Simulation summary

1. Hf-doped wurtzite AlN with Hf on 6.25% of cation sites and charge-compensating vacancies on 2.08% of cation sites, (0001) film, εxx = εyy = -2%, single SQS cell (Al44Hf3N48), single ferroelectric domain: r2SCAN meta-GGA (remark: not checked against measurements) C11 402 GPa, C12 165 GPa, C13 112 GPa, C33 385 GPa, C44 102 GPa
2. amorphous In-Zn-O with In:Zn = 1:3, Zn atom (bonded to 4 O at 1.95 to 2.04 Å) (the lower in coupling of 2 such), non-defective cell, melt-quench realization 1: r2SCAN with semicore states (remark: such values missed their lab check; a learned potential made the glass) nuclear quadrupole coupling constant C_Q of ⁶⁷Zn -17.7 MHz
3. gas-phase dissociative ionization e⁻ + MgH(NMe2) → Mg(NMe2) + H⁺ + 2 e⁻: B2GP-PLYP-D3(BJ)//ωB97X-D3(BJ) (remark: not checked against measurements) Eth (thermochemical, 0 K) 16.43 eV
4. (101)-oriented alpha-cristobalite SiO2 with a silanol number of 4.9 OH/nm2 (all single silanols), reaction O-H* + SiH2I2 → O-SiHI2* + H2 (first ligand exchange), 1.63 nm² surface cell: transition-state theory on rev-vdW-DF2//r2SCAN+rVV10 (remark: r2SCAN+rVV10 missed its lab check on barriers) base-10 logarithm of the forward reaction rate (s⁻¹ per vacant site) for the gaseous reactant at 1 Torr and 100 °C -12.2, base-10 logarithm of the forward reaction rate (s⁻¹ per vacant site) for the gaseous reactant at 1 Torr and 200 °C -9.7, base-10 logarithm of the forward reaction rate (s⁻¹ per vacant site) for the gaseous reactant at 1 Torr and 300 °C -8.0, base-10 logarithm of the forward reaction rate (s⁻¹ per vacant site) for the gaseous reactant at 1 Torr and 400 °C -6.8, base-10 logarithm of the forward reaction rate constant (s⁻¹) from the adsorbed complex at 100 °C -6.2, base-10 logarithm of the forward reaction rate constant (s⁻¹) from the adsorbed complex at 200 °C -2.4